Simulation summary

Crystal; Space group; System; Method; Remark; Result; experiment
ordered Ta₀.₂Nb₀.₈C; R3̄m; neutral Nb-site vacancy (V_{Nb}) (site 2 of 2), periodic cell with 40 atoms; r2SCAN+SOC; -; D(E) averaged from about 0.4 eV below to about 0.4 eV above EF 0.310 states/eV per atom; -
kyanite (Al₂O₅Si); -; Cu substituting for Si (Cu_{Si}) (site 2 of 2), 1/8 substitution; HSE06; -; "calculated widest band gap in the vicinity of the Fermi level 5.176 eV; calculated energy gap between occupied and unoccupied states 1.838 eV; net spin magnetic moment per cell 3 μB; largest local magnetic moment (spin contribution) 1.120 μB"; undoped Al2O5Si (kyanite, P-1): band gap = 9.4 eV (300 K, normal-incidence specular reflectance)
CaP3; -; (110) film, about 11 Å thick; vdW-DF2; -; D(E) averaged from about 0.2 eV below to about 0.2 eV above EF 0.410 states/eV per atom; -
FeKMo₂O₈ (101̄0); P3̄m1; 4.9 Å slab; LDA+U; doubtful: it includes the strain energy of another functional's geometry; specific surface energy 2.15 J/m²; -
O₃V₂ (1 0 0); C2/m; 9.9 Å slab; r²SCAN; -; WF 4.91 eV; O3V2 (R-3c): work function = 4.9 eV (average for clean surface)
SrSn2Se3; Pmc21; -; r²SCAN; -; reciprocal of the direction-averaged inverse hole effective mass 0.321 m0; -
F₄NiSr; -; (010)-oriented slab, ca. 7 Å thick, in the ordered crystal's own setting, outermost F sites occupied by Br; vdW-DF-cx; -; E_vac − E_VBM 6.42 eV; -
C₂MoTaV; R3m; -; HSE06; -; D(E) averaged from about 0.2 eV below to about 0.2 eV above EF 0.509 states/eV per atom; -
CoCu₂Pt; I4̄m2; -; MACE-MPA-0 (machine-learned potential); -; bulk modulus B 164 GPa; -
CaMn7O12; Im-3; -; BEEF-vdW; not the ground state; "D(E) averaged from about 0.4 eV below to about 0.4 eV above EF 0.239 states/eV per atom; spin polarisation in the vicinity of the Fermi level 39.02 %; largest local magnetic moment (spin contribution) 3.783 μB"; -
Ta2Pt4Ni3; C2/m; (001) surface, 15.1 Å film; HISS; doubtful: it includes the strain energy of another functional's geometry; specific surface energy 2.62 J/m²; -
AsSc₄Te₃; I4/mmm; I substituting for Te (I_{Te}) (site 1 of 2), 1/12 substitution; PBEsol; -; substitutional energy 0.89 eV; -
AlBa₂; C2/m; -; r²SCAN; -; "lattice parameter a 18.46 Å; cell parameter along the b axis 4.622 Å; unit-cell edge length c 7.103 Å; D_calc 3.374 g/cm^3; average nearest-neighbor distance 3.255 Å; conventional unit-cell parameter β 101.5 degrees"; -
Mg2AuGaSe4; I-42m; (100) surface, 14.8 Å film; LDA; doubtful: it includes the strain energy of another functional's geometry; specific surface energy 0.76 J/m²; -
La3ScO6; Cmc21; N substituting for O (site 1 of 4), 1 in 24; PBEsol; -; "calculated widest band gap in the vicinity of the Fermi level 2.887 eV; calculated energy gap between occupied and unoccupied states 0.201 eV"; -
Cl₂H₄O₂V; C2/m; -; MS-B86bl; "not the ground state; doubtful: it relaxed to a cell whose proportions differ from the given one's by over 8%"; calculated electronic band gap 2.14 eV; -